{"formula": "yttrium ruthenium germanide Y₃Ru₂Ge₄", "sg": "C2/m", "case": "(010) face, 6.4 Å thick film", "xc": "PBEsol", "work function [eV]": 3.96}
{"formula": "zirconium iridium silicide ZrIr₂Si", "sg": "Cmcm", "case": "(001) face, 3.4 Å thick film", "xc": "HSE06", "work function [eV]": 3.96}